{"compound": "the reaction CCHCO* → CHC* + CO* on Ir(111)", "method": "r2SCAN+rVV10//rev-vdW-DF2", "remark": "the same calculation in rev-vdW-DF2 missed its lab check", "activation barrier from the adsorbed reactant [eV]": 0.68}
{"compound": "gas-phase reaction SnMe3(SMe) → SnMe3 + SMe", "method": "PBE0-D3(BJ)", "Sn-S distance to the leaving ligand in the reactant [Å]": 2.415, "total Wiberg-Mayer bond order to the leaving ligand": 0.88, "relaxed force constant of the bond that breaks [N/m]": 181, "Bader charge on the leaving ligand in the reactant [e]": -0.49, "electronic dissociation energy to unrelaxed fragments [kJ/mol]": 311}
{"compound": "GeAsSe", "space_group": "Pnna", "system": "Cl interstitial (Cl_i), chemical potentials referenced to the elemental phases", "method": "r2SCAN+rVV10 with HSE06 band edges", "remark": "a lower state may be missing; not converged with the cell's size; not checked against measurements", "formation energy with Fermi level in mid gap [eV]": 0.31, "most stable charge with Fermi level in mid gap [e]": 1}
{"compound": "gas-phase reaction Al(N(CH3)2)2(acac) → Al(CH3C(O)CHC(CH2)O)(N(CH3)2) + HN(CH3)2", "system": "acac: acetylacetonate", "method": "transition-state theory on CCSD(T)//PBE0-D3(BJ) with Lindemann falloff", "remark": "the same calculation in ωB97M-V missed its lab check on main-group rates; the saddle lies below the separated products", "log10 of the rate constant in s⁻¹ (300 °C, in 100 Pa of N2)": 0.8}